Computed values

the learned potential PET-MAD (on structures that it relaxed and DFT didn't) gives rhombohedral Y2LiCsO4 (R3m) (ion: Li, by: vacancy) a vacancy-mediated Li migration barrier (MLIP) of 0.20 eV.
the learned potential PET-MAD (on structures that it relaxed and DFT didn't) gives monoclinic Li5O3H (P2_1/m) (ion: Li, by: vacancy) a vacancy-mediated Li migration barrier (MLIP) of 0.35 eV and a ML-potential V_Li diffusion barrier E_mig for transport in all three directions of 0.92 eV.